DFT results

When Rb2K2ZnCdPbSn [Cm] (1 + 1 superlattice) is calculated with PBE0, the computed band gap is 1.04 eV.